Simulation summary

CaLa3Pt2(110) slab [Pmc2_1], 13.0 Å thick film by PET-OMat-S (machine-learned potential) → surface formation energy 0.59 J m-2
RhScZn4 [F-43m], neutral B_i, periodic cell with 24 atoms by DFT-r2SCAN → largest atomic shift in the host crystal 0.534 Å
AgAlCd2Se4(100) slab [I-42m], 12.0 Å thick film by r²SCAN+D3(BJ)-ATM → IP 6.14 eV
Ca2In8Pd [P4/mmm] by DFT-HSE06 → formation energy from the elements -0.42 eV/atom
Cu5GePt2(100) slab [Pbam], 5.2 Å thick film by HSEsol → computed bandgap 0.00 eV
AlLiSe2 [Pna2_1], neutral v_Se (site 2 of 2), vs. pure elements, 32 atoms/cell by DFT-HSE06 → ΔEf 3.55 eV
Ir2NiSi2 [C2/m] by WC → computed bandgap 0.00 eV
Ru6Si5Ti [Cmmm] by PET-OMat-S (machine-learned potential) (remark: without LO-TO splitting) → ω_max(Γ) 461 cm-1
IrO8V2W [Imm2], Sc_V (site 2 of 2), 1 out of 6 by DFT-HSE06 → electronic DOS in a window of about ±0.4 eV centered on the Fermi energy 0.003 states/eV per atom, total magnetization of the cell 7 μ_B, largest single-site spin moment (m_max) 1.564 μ_B
TiHfSc4O10 [Cm], mercury at the scandium position (site 1 of 4), 1 in every 12 substituted by DFT-HSE06 → lattice parameter along the a axis 10.26 Å, b-axis length 3.906 Å, unit-cell parameter c 10.43 Å, average distance from the dopant site to its 6 nearest neighbors 2.269 Å, change in cell volume per atom 1.291 %
Cr5MnTa6(001) slab [Immm], 6.5 Å thick film by DFT-r2SCAN → work function 4.65 eV
O6TiV3 [R3m], neutral Ti_V (site 3 of 3), vs. pure elements, 30 atoms/cell by DFT-PBEsol → ΔEf -1.05 eV
AlC3RuTi5 [R3m], N_C (site 3 of 3), 1 out of 12 by DFT-PBEsol → electronic DOS in a window of about ±0.4 eV centered on the Fermi energy 0.461 states/eV per atom
Mg2PtAg3O6, (010) film, about 14 Å thick ({11-20} on the underlying hexagonal axes), with Ca for the outermost Mg by DFT-PBEsol → mean nearest-neighbour distance 2.019 Å, out-of-plane distance between the outermost atoms 12.55 Å, minimum distance d_min from a substitution site to any atom in the rest of the slab 2.200 Å
C2UV [Pnma], neutral Va_U, periodic cell with 32 atoms by DFT-r2SCAN → avg. 1NN radial relaxation around the defect (+ outward, − inward) 0.102 Å, largest atomic shift in the host crystal 0.135 Å
Ge4NiPt2(11-20) slab [R-3m], 3.9 Å thick film by DFT-r2SCAN (remark: doubtful: the cells may differ in a second way, such as a distortion that only some of them made, so their differences needn't come from the stated change) → work function 4.69 eV